YMoSbO6 (P-42_1m) by r²SCAN+U+rVV10 => volume 14.2 Å³/atom
CaZr2ON2 (P4/nmm) by DFT-r2SCAN => volume 12.5 Å³/atom
GdCuMg2Mo6O16 (P3m1) by r²SCAN+U => volume 11.6 Å³/atom
Ba3SrBi2RhIrO10 (C2) by DFT-r2SCAN => volume 16.0 Å³/atom
Fe2RuAl2Si3 (P-1) by DFT-r2SCAN => volume 12.7 Å³/atom
Cr4ZrN5 (R-3m) by DFT-r2SCAN => volume 9.5 Å³/atom
CsAg (Pm-3m) by r²SCAN+rVV10 => volume 41.0 Å³/atom
Co5Rh6Si (P4/mmm) by DFT-r2SCAN => volume 12.8 Å³/atom